Computed values

Crystal	Space group	System	Method	Remark	Result
Ba3Sr5Mg	Imm2	-	DFT-r2SCAN	-	density 3.003 g cm⁻³; mean nearest-neighbour distance 4.003 angstrom; unit cell dimension a 5.058 angstrom; length of lattice vector b 13.79 angstrom; c-axis lattice parameter 13.86 angstrom; Ba–neighbour distance averaged over the 14 closest atoms 4.438 angstrom
Cu2RuTa	I4/mmm, tetragonal	-	N12	doubtful: it includes the strain energy of another functional's geometry	ΔE_f -0.06 eV per atom
ZnNi8Ir2(001) slab	C2/m, monoclinic	10.9 Å film	DFT-PBEsol	-	computed bandgap energy 0.00 eV
Sn6V6Hf(10-11) slab	P6/mmm, hexagonal	4.1 Å film	DFT-PBEsol	-	specific surface energy 1.48 J/m²